Computed values

* Li4Co2Si3O10 (space group C2/c), point defect V_{O}⁰: r2SCAN+U change in total supercell magnetisation on introducing a vacancy 0.00 μ_B